compound	space group	case	method	result
CoCu3	Pmmm	(110) surface, 8.1 Å film	PET-OMat-S (machine-learned potential)	γ_surf 1.56 J m-2
In₂Al₂AsSb₃	Pm	point defect V_Al⁰ (site 1 of 4), simulation box of 32 atoms	DFT (r2SCAN)	mean radial shift ⟨Δr⟩ of the defect's first neighbours (negative if inward) -0.255 angstrom; maximum host-atom displacement Δr_max 0.469 angstrom